First-principles data

Ba8AuTa15O24(PO4)16 (R3) was studied in r²SCAN, where its enthalpy of formation equals -2.9 eV/atom.
BaSr3Mn2Ti2O12 (Pmmm) was studied in r²SCAN, where its enthalpy of formation equals -3.0 eV/atom.
Within r²SCAN, hexagonal LuBeAl<sub>20</sub>B<sub>41</sub> (P-6) is found to have an enthalpy of formation of -0.1 eV/atom.
Within r²SCAN, the (-212) surface plane of triclinic Lu<sub>12</sub>Zr<sub>10</sub>GeSiO<sub>42</sub> (P1) is found to have a surface energy σ of 1.0 J/m².
Within r²SCAN, hexagonal Hf<sub>2</sub>Ti<sub>2</sub>C<sub>3</sub>As (P6<sub>3</sub>/mmc) is found to have a theoretical density of 9.06 g/cm³, a decomposition energy ΔE<sub>d</sub> (compound minus competing phases) of -6 meV/atom, an atomisation energy per atom of 7.06 eV/atom and an electronic density of states at the Fermi level N(E<sub>F</sub>) of 0.27 per eV per atom.
triclinic Na<sub>14</sub>LiCuSi<sub>16</sub>O<sub>16</sub>N<sub>16</sub> (P1) was studied in derived from HSE06, and from the study of self-trapping (r²SCAN, with the carrier's self-interaction removed), with any spin-orbit correction, where its computed E<sub>g</sub> (incl. any SOC shift) − STH level depth equals 1.73 eV.
Co11Ga (P4/mmm) was studied in r²SCAN, where its net spin moment equals 1.6 μB per atom.
trigonal Li<sub>5</sub>Nb<sub>8</sub>O<sub>16</sub> (P-3m1) was studied in PBEsol, where its volume equals 11 Å^3/atom.
Within r²SCAN+rVV10, triclinic rhenium ditelluride (P-1) is found to have a volume of 26 Å^3/atom.
Within r²SCAN+rVV10, orthorhombic CsTi<sub>3</sub>O<sub>6</sub> (Immm) is found to have a theoretical density of 4.26 g/cm³, a decomposition energy ΔE<sub>d</sub> (compound minus competing phases) of 3 meV/atom and an atomisation energy per atom of 6.44 eV/atom.
Within r²SCAN, the (112) surface plane of tetragonal Mg<sub>2</sub>SeS (P-4m2) is found to have a VBM depth below vacuum of 6.5 eV.
monoclinic Li<sub>7</sub>Zn<sub>4</sub>InSi<sub>4</sub>S<sub>16</sub> (P2) was studied in r²SCAN, where its enthalpy of formation equals -1.0 eV/atom.
Within r²SCAN, Cr2VBO6 (P21/c) is found to have an enthalpy of formation of -2.5 eV/atom.
tetragonal CsBaTa<sub>3</sub>Ru<sub>8</sub>In<sub>2</sub>Sn<sub>5</sub> (P-4m2) was studied in r²SCAN+rVV10, where its volume equals 23 Å^3/atom.
hexagonal CaNi<sub>3</sub>B<sub>2</sub> (P6/mmm) was studied in PBEsol, where its bulk modulus K equals 184 GPa.
Within r²SCAN+rVV10, TlSbO2 (C2/c) is found to have a net spin moment of 0.0 μB per atom.
rhombohedral RbZr<sub>6</sub>O<sub>12</sub> (R-3) was studied in r²SCAN, where its computed E<sub>gap</sub> equals 0.0 eV.
Within r²SCAN, orthorhombic LaY<sub>2</sub>ScNi<sub>4</sub> (Pmm2) is found to have a volume of 20 Å^3/atom.
The (111) surface plane of cubic Ba<sub>4</sub>Be<sub>4</sub>Ge<sub>19</sub> (I-43m) was studied in r²SCAN (remark: may be polar), where its surface energy σ equals 1.0 J/m².
Cr3Te2Se2 (C2/m) was studied in r²SCAN, where its elongation of the equilibrium crystal shape equals 1.27, its flatness of the minimum-surface-energy crystal shape equals 1.48, its area fraction of the dominant facet family in the Wulff shape equals 41 %, its surface energy weighted by Wulff facet area fractions equals 0.41 J/m², its energy of formation of a 5 nm nanocrystal equals -0.563 eV/atom and its sphericity of the Wulff shape equals 0.85.
Within r²SCAN+U, a neutral O vacancy in NaCrGe2O6 (C2/c) (O-rich) is found to have a formation energy E<sub>f</sub> of 3.6 eV.
Within r²SCAN, trigonal NiPt<sub>2</sub> (P-3m1) is found to have an enthalpy of formation of -0.1 eV/atom.
monoclinic Sr<sub>2</sub>AuReO<sub>6</sub> (P2<sub>1</sub>/c) was studied in r²SCAN, where its theoretical density equals 6.71 g/cm³, its decomposition energy ΔE<sub>d</sub> (compound minus competing phases) equals 107 meV/atom and its atomisation energy per atom equals 5.30 eV/atom.
Within r²SCAN+U, monoclinic V<sub>2</sub>Si<sub>4</sub>O<sub>13</sub> (C2) is found to have a theoretical density of 2.64 g/cm³ and a decomposition energy ΔE<sub>d</sub> (compound minus competing phases) of 122 meV/atom.
Within HSE06, BeCdZn2P8 (C2) is found to have a computed E<sub>gap</sub> of 1.9 eV.
cubic TaIrSi (F-43m) was studied in r²SCAN, where its computed E<sub>gap</sub> equals 1.0 eV.
YB3O6 (P63/mmc) was studied in r²SCAN, where its bulk modulus K equals 87 GPa.
orthorhombic RbNaSn<sub>2</sub>O<sub>2</sub>F<sub>6</sub> (Pnma) was studied in HSE06, where its computed E<sub>g</sub> (direct) equals 4.83 eV, its computed energy gap including spin-orbit interaction equals 4.83 eV, its theoretical density equals 4.34 g/cm³ and its decomposition energy ΔE<sub>d</sub> (compound minus competing phases) equals 86 meV/atom.
tetragonal LiZnGaAs<sub>2</sub> (P-4m2) was studied in G0W0 with spin-orbit coupling, where its computed E<sub>gap</sub> equals 1.1 eV.
Within band alignment (HSE06, as a correction to r²SCAN+rVV10), the (11-20) surface plane of hexagonal beryllium telluride (P6<sub>3</sub>mc) is found to have a lower of the HSE06 electron and hole injection barriers from CdTe of -0.16 eV, a HSE06 hole injection barrier from CdTe at the lowest-energy surface of -0.16 eV and a HSE06 CBO vs. CdTe at the lowest-energy facet of 1.47 eV.
The (001) surface plane of tetragonal KLa<sub>3</sub>S<sub>2</sub>F<sub>6</sub> (P4mm) was studied in r²SCAN (remark: may be polar), where its surface energy σ equals 0.6 J/m².
Within r²SCAN+U, trigonal CaLa<sub>3</sub>Al<sub>6</sub>Th<sub>2</sub>O<sub>18</sub> (P321) is found to have an enthalpy of formation of -3.6 eV/atom.